We ran DFT-HSE06 on the (10-10) facet of GdCd₃ (P6₃/mmc, hexagonal) (11.4 Å slab) and found that its work function is 3.19 eV.

We ran DFT-PBEsol on the (110) facet of NbPt₃Al₂ (P4/mmm, tetragonal) (8.0 Å slab) and found that its work function is 4.75 eV.

We ran MGGAC on the (100) facet of Zr₂Co₂Sn (P4/mbm, tetragonal) (7.1 Å slab) and found that its work function is 3.65 eV.

We ran r2SCAN+rVV10 on the (10-10) facet of Ru₃Ir₂Co (P-3m1, trigonal) (6.9 Å slab) and found that its work function is 4.90 eV.

We ran MS-PBEl on the (110) facet of Ag₄Sn (I4/m, tetragonal) (4.6 Å slab) and found that its work function is 3.86 eV.

We ran r2SCAN+SOC on the (001) surface of Au6Ag5Ge (Immm) (18.3 Å film) and found that its work function is 4.58 eV.

When the (010) surface of Mg2La3In4 (C2/m) (7.4 Å film) is calculated with DFT-r2SCAN, the work function is 3.60 eV.

We ran DFT-PBEsol on the (110) surface of Nb5WMn4 (P4/mmm) (8.7 Å film) and found that its work function is 4.59 eV.